Calculated properties

Formula	Case	Functional	Remark	Result
F/AlN(0001) at θ = 0.75 F per surface Al	surface Al atom (bonded to 3 N, and to Cl of the adsorbate; 1.9 Å below the adsorbate-free surface's top heavy atom) beside reacted SiH2Cl2 (split into ClH2Si (on Al and F) and Cl (on Al)), at a coverage of 1.00/nm²	HSE06 ΔSCF on r²SCAN+rVV10 geometries	its lab check passed, but had no case like this; the slab has an unscreened polarization field; the slab's own field lowers the top's lines by roughly 0.55 eV against the substrate's; other products may be lower	Al 2p3/2 CLS relative to the substrate component 0.51 eV
low-cristobalite SiO₂(101) covered with NH₂ at an areal density of 4.9 nm⁻²	Al atom (in C4H10AlO; bonded to O and C, and to 2 N of the surface) of the adsorbed product of the step N-H* + AlMe2(OiPr) → N-AlMe(OiPr)* + CH4, at a coverage of 0.61/nm²	PBEsol ΔSCF on r²SCAN+rVV10 geometries	not checked against measurements; one of several forms of this termination; the surface is metastable, as it has a lower form; the product may have lower forms	EB(Al 2p3/2) − EB(Al 2p3/2 of gaseous AlMe2(OiPr), site bonded to O and 2 C) -1.91 eV
clean α-Al₂O₃(11̄02)	surface Al atom (bonded to 5 O, and to N of the adsorbate; 0.2 Å below the adsorbate-free surface's top heavy atom) beside intact adsorbed aniline, at a coverage of 0.82/nm²	PBEsol ΔSCF on r²SCAN+rVV10 geometries	-	Al 2p3/2 CLS relative to the substrate component -0.02 eV
hydroxylated β-Ga2O3(010), with 5.8 terminal OH and 5.8 bridging OH per nm²	Al atom (in AlCl2; bonded to 2 Cl, and to 3 O of the surface) of the adsorbed product of the step O-H* + AlCl3 → O-AlCl2* + HCl, coverage 0.73 per nm²	HSE06 ΔSCF on r²SCAN+rVV10 geometries	not checked against measurements; the product may have lower forms	ΔEB(Al 2p3/2) relative to Al bound to 3 Cl in AlCl₃(g) -2.81 eV
hydroxylated m-HfO₂(1̄11) with terminal and bridging OH coverages of 2.3 and 2.3 nm⁻²	Al atom (in AlClHO; bonded to O and Cl, and to 2 O of the surface) of the adsorbed product of the step O-AlMeCl* + H2O → O-AlCl(OH)* + CH4 (earlier: AlMe2Cl monomer binds at O-H and loses Me as CH4), at a coverage of 0.76/nm²	PBEsol ΔSCF on r²SCAN+rVV10 geometries	not checked against measurements; the product may have lower forms	Al 2p3/2 XPS chemical shift vs. gas-phase Al(CH3)2Cl (its Al bonded to 2 C and Cl) -0.99 eV
bare Ag(111) slab	Al atom (in C2H6Al; bonded to 2 C, and to 3 Ag of the surface) of the adsorbed product of the step AlMe3 → AlMe2* + Me*, at a coverage of 0.87/nm²	PBEsol ΔSCF on r²SCAN+rVV10 geometries	not checked against measurements; the product may have lower forms	core-level Al 2p3/2 binding-energy shift (relative to Al bonded to 3 C in gaseous AlMe3, after adding the adsorbate-free surface's work function) -1.94 eV
β-Si3N4(0001) with 6.0 OH and 6.0 NH per nm²	Al atom (bonded to 3 C, and to O of the surface) of intact adsorbed AlEt3, coverage 0.67 per nm²	r²SCAN ΔSCF on r²SCAN+rVV10 geometries	not checked against measurements; the surface is metastable, as it has a lower form	Al 2p3/2 core-level shift (CLS) referenced to Al with 3 bonded C neighbors in the isolated AlEt3 molecule -1.40 eV; initial-state part of the Al 2p3/2 shift (relative to Al bonded to 3 C in gaseous AlEt3) -0.37 eV; final-state (screening) part of the Al 2p3/2 shift (relative to Al bonded to 3 C in gaseous AlEt3) -1.03 eV
bare Cu(111)	Al atom (in C4H10AlO; bonded to O and C, and to 3 Cu of the surface) of the adsorbed product of the step AlMe2(OiPr) → AlMe(OiPr)* + Me*, coverage 1.14 per nm²	PBEsol ΔSCF on r²SCAN+rVV10 geometries	not checked against measurements; the product may have lower forms	core-level Al 2p3/2 binding-energy shift (relative to Al bonded to O and 2 C in gaseous AlMe2(OiPr), after adding the adsorbate-free surface's work function) -1.59 eV